DFT results

compound & space group & system & theory & remark & conduction-band effective mass [mₑ] \\
\hline
Sc$_{3}$YLu$_{2}$O$_{9}$ & P3m1, #156 & ε$_{biax}$ = +3% in the (0001) plane, all other strains zero & AM05 & - & 1.46 \\
Ti$_{2}$ZrHfS$_{8}$ & Pm, #6 & -2.4% equibiaxial strain in (001) & PBEsol & doubtful & 0.46 \\
Ga2Al2SnO8 & C2/m & - & PBEsol & - & 0.32 \\
Al$_{2}$ZnS$_{4}$ & Fd-3m, #227 & -0.8% uniaxial strain parallel to [110] & PBE+rVV10L & - & 0.38 \\
B$_{2}$AlSb$_{3}$ & Imm2, #44 & - & vdW-DF & - & 0.32 \\
AlGaInP$_{3}$ & Cm, #8 & +1% uniaxial strain parallel to [010] & PBEsol & - & 0.36 \\
AlGa$_{2}$In$_{3}$P$_{6}$ & Cm, #8 & - & SCAN & - & 0.13 \\
LiAlH4 & I41/a & - & PBE & - & 0.48 \\
ZrHfO$_{4}$ & P2$_{1}$/m, #11 & ε$_{biax}$ = +2% in the (001) plane, all other strains zero & PBE & - & 0.87 \\
Ga$_{4}$ZnMgO$_{8}$ & F-43m, #216 & - & PBE & - & 0.26 \\
Ge2HfSnO6 & P4/mmm & - & r2SCAN & - & 0.31 \\
MoSeTe & R3m & - & PBE+D3(BJ) & - & 0.53 \\
Zn$_{3}$CdS$_{2}$Se$_{2}$ & P3m1, #156 & -3.6% equibiaxial strain in (0001) & WC & - & 0.10 \\
Hg$_{2}$Pb$_{3}$S$_{5}$ & C2/m, #12 & - & r2SCAN & - & 0.21 \\
K2TaNbO6 & Fm-3m & - & LDA & - & 0.37 \\
MoZrO$_{5}$ & Pm, #6 & +2% equibiaxial strain in (010) & PBEsol & doubtful & 0.70 \\